First-principles data

CuBiS2 (R-3m) by HSE06 -> calculated band gap 1.61 eV [measured: CuBiS2 (Pnma): band gap 1.65 eV (approximate value)]
Sn3Se3S (P21/m), sheet, 1 layer by optB86b-vdW -> calculated band gap 0.29 eV